First-principles data

We ran r2SCAN on Mg2CdZnO4 (P-4m2) (-0.5% uniaxial strain along [001]) and found that its energy relative to the unstrained cell is 0.048 meV/atom and its uniaxial stress, positive in tension is -0.236 GPa.
When TiNbMoIr (F-43m) is calculated with r2SCAN, the energy of formation is -0.58 eV/atom.
We ran MACE-MPA-0 (machine-learned potential) on Hf2TiMoN4 (P2/m) and found that its lowest optical phonon at the zone centre (negative if imaginary) is -43.90 cm⁻¹.
We ran r2SCAN-L on trigonal GaSb₂BAs₄ (P3m1, no. 156) (on the lattice of GaAl2BAs4) and found that its density of states within about 0.2 eV of the Fermi level is 0.436 states/eV per atom.